Computed values

The etch step (*Ge)(*GeH)(*Si)Si(OH) + HF(g) + HF(g) → (*Ge)(*Si)SiF(OH) + *GeH2 + HF(g) (HF breaking the Si-Ge dimer bond, with a second HF as the proton's relay) on Si0.5Ge0.5(100), with OH on each dimer's Si and H on its Ge, on alternate sides of the row (at the Si that starts bonded to O at 1.66, Si at 2.36, Ge at 2.40 and Ge at 2.46 Å, whose 2.46 Å bond breaks, 1.22 nm² cell) was studied in HSE06-D3(BJ)//r2SCAN+rVV10 (remark: r2SCAN+rVV10 missed its lab check on barriers; one random arrangement of the alloy), where its activation energy from the adsorbed state equals 1.54 eV, its saddle-point energy relative to the separated-reactant asymptote equals 0.40 eV and its reverse barrier height measured from the adsorbed product state equals 2.13 eV.